According to HSE06, La on Hf's site next to Y on Hf's site in HfO2 [Pca21] (charge -1, spin 1/2, about C1 symmetry, nucleus: Hf with 7 O at 2.03 to 2.27 Å, 2.06 Å from the atom with the most spin) (remark: this charge is never the stable one; the electron may be partly the host's own; the isotropic part lacks core polarization) has a principal ¹⁷⁷Hf hyperfine value (smallest in size) of -24.4 MHz, a principal ¹⁷⁷Hf hyperfine value (middle in size) of -25.3 MHz and a principal ¹⁷⁷Hf hyperfine value (largest in size) of -27.1 MHz.